Simulation summary

DFT-r2SCAN gives the Bi_Te defect (4-fold site) in MoSn3S4Te4 [Cm] (1 in 8) a substitution energy of 0.35 eV.